Calculated properties

## Ag5 Ga1 Zr1 [P4/mmm]
PBEsol results
room-temperature resistivity: 55.2 uOhm cm

## Ge1 Ir1 La1 [I4_1md]
PBEsol results
room-temperature resistivity: 115.9 uOhm cm

## RhCu2In [I-4m2]
r2SCAN results
room-temperature resistivity: 7.5 uOhm cm

## N3 Nb1 Ta1 V1 [P-6]
r2SCAN results
room-temperature resistivity: 22.1 uOhm cm

## C2 Mo1 Ta2 W1 [P3m1]
r2SCAN results
room-temperature resistivity: 17.0 uOhm cm

## La1 Sn1 [Cmcm]
PBEsol results
room-temperature resistivity: 51.7 uOhm cm

## Al4 Cu1 [R-3m], cell parameters taken from AgAl4
PBEsol results
room-temperature resistivity: 7.7 uOhm cm

## Lu2 O1 Y2 [P4/mmm]
r2SCAN results
room-temperature resistivity: 81.2 uOhm cm

## W2Mo2GeSi7 [P4mm]
PBEsol results
room-temperature resistivity: 15.0 uOhm cm

## La2 P1 Se1 [P4/mmm]
r2SCAN results
room-temperature resistivity: 19.4 uOhm cm

## Mo1 W1 Y2 [P4mm]
PBEsol results
room-temperature resistivity: 29.7 uOhm cm

## Pt2Mo-type VNi2 [Immm]
PBEsol results
room-temperature resistivity: 13.8 uOhm cm

## BaInAu2Zn [I-4m2]
r2SCAN results
room-temperature resistivity: 28.1 uOhm cm

## Ge1 Si1 Ta2 Y2 [P4mm]
r2SCAN results
room-temperature resistivity: 84.8 uOhm cm

## Ir1 Rh1 Si1 Zn1 [F-43m]
r2SCAN results
room-temperature resistivity: 15.2 uOhm cm

## Ba1 C2 Ir1 Rh1 [I-4m2]
PBEsol results
room-temperature resistivity: 27.1 uOhm cm